- lanthanum scandium copper oxide LaScCu₂O₄ (P-3m1): mBEEF (remark: doubtful) orientationally averaged effective hole mass (harmonic average) 1.488 m0
- barium aluminum tantalate (Fm-3m): DFT (LDA) orientationally averaged effective hole mass (harmonic average) 1.144 m0